First-principles data

r2SCAN predicts that a film, in (100) orientation, of Mg3Si2 (about 8 Å thick, with Zn for the outermost Mg) has a vacuum work function of 3.82 eV. SevenNet-0 (machine-learned potential) gives Sr3Sn5 (space group Cmcm) a formation energy of -0.61 eV atom⁻¹.